With DFT (r2SCAN), we obtain for the (010) surface of TaRu6Ga5 in Cmmm (6.4 Å film) a mean nearest-neighbour distance of 2.595 Å, a separation of the film's two opposite outermost atomic planes of 4.354 Å and a minimum distance between any two atoms of 2.562 Å. With DFT (r2SCAN), we obtain for the Heusler MnCu2In (110) surface (8.6 Å film) a mean nearest-neighbour distance of 2.616 Å, a separation of the film's two opposite outermost atomic planes of 7.606 Å and a minimum distance between any two atoms of 2.605 Å. With DFT (r2SCAN), we obtain for the LaIrSbO (100) surface in P4/nmm (6.3 Å film) a mean nearest-neighbour distance of 2.427 Å, a separation of the film's two opposite outermost atomic planes of 4.653 Å and a minimum distance between any two atoms of 2.289 Å. With hybrid DFT (HSE06), we obtain for the (101) surface of FrCdP in P4/nmm (8.0 Å film) a mean nearest-neighbour distance of 2.930 Å, a separation of the film's two opposite outermost atomic planes of 7.034 Å and a minimum distance between any two atoms of 2.514 Å.